Computed values

Crystal & Symmetry & Functional & Near-Fermi-level density of states (DOS, window half-width ≈ 0.2 eV) [states/eV per atom] & Average band velocity magnitude at EF [10⁵ m/s] \\
\hline
MoTaC₂ & R-3m, no. 166 & GGA-PBE & 0.442 & 5.791 \\